Calculated properties

uncovered (0001) face of titanium, surface Ti atom (bonded to 9 Ti, and to O and C of the adsorbate; level with the adsorbate-free surface's top heavy atom; one of 2 alike) beside reacted HCOOH (split into CHO2 (on Ti) and H (on Ti)), coverage 0.84 per nm² | r2SCAN+rVV10 (remark: other products may be lower) | shortest Ti-Ti bond distance: 2.73 Å | max. Ti-Ti bond distance: 3.09 Å | d(Ti–O_ads): 2.06 Å | d(Ti–C_ads): 2.24 Å